orthorhombic Li3AgO4 (Pmmm) | HISS (remark: doubtful) | theoretical band gap 0.43 eV
cubic Co4CuSe8 (F-43m) | r2SCAN meta-GGA | density of states within about 0.4 eV of the Fermi level 0.510 states/eV per atom
Ca2Ir4CuGe3 (C222), Si substituting for Ge (4-fold site), 1 in 9 | r2SCAN meta-GGA | density of states within about 0.4 eV of the Fermi level 0.365 states/eV per atom
tetragonal FeAl2B2 (P4/mbm), neutral aluminum monovacancy, 40-atom supercell | r2SCAN meta-GGA | density of states within about 0.4 eV of the Fermi level 0.359 states/eV per atom | net spin moment of the cell 0.008 μB | largest spin moment on one atom 0.009 μB